Compound; Case; Theory; Remark; Result
α-cristobalite SiO₂(101) with a single-silanol surface concentration of 4.9 × 10¹⁴ cm⁻²; "reaction In-O-H* + SiH3(NiPr2) → In-O-SiH3* + HNiPr2 (next cycle's ligand exchange; following O-H* + InMe3 → O-InMe2* + CH4 and then O-InMe2* + H2O → O-InMe(OH)* + CH4 and then O-InMe(OH)* + H2O → O-In(OH)2* + CH4; the grafted In is bonded to one O and one OH of the surface), simulation cell of area 1.63 nm²"; r²SCAN+rVV10; "other bonds change too; the starting surface has a lower form"; zero-point correction to the reaction energy (from the separated reactants to the separated products) 0.03 eV
chlorinated (1̄11) facet of m-HfO₂ carrying 9.2 Cl per square nanometre; ligand transfer Cl* + Hacac → acac* + HCl, which hands acac to a top Hf atom (originally bonded to 4 O and 3 Cl), cell area 1.31 nm²; r²SCAN+rVV10; "a far lower form of the product probably exists; includes the strain of a crowded layer"; length of the new O-Hf bond in the product 2.09 Å